DFT results

Task: estimate the r2SCAN+rVV10 result for LiSnBr$_3$ (Cmc2$_1$, no. 36).
Answer: valence-band density-of-states effective mass 4.2 m_e, effective density of states for holes at T = 300 K 2.2e+20 per cm³ and valence-band separation E$_{v1}$ − E$_{v2}$ 0.20 eV